## V_O centre in the near-interface region of the SiO2/4H-SiC(1-100) system, 5.5 Å from interface 1 in a-SiO2, coordinated by 2 Si
TASK results
remark: one site in one model; the same calculation in HSE06 missed its lab check
effective correlation energy U (charge +1): -0.22 eV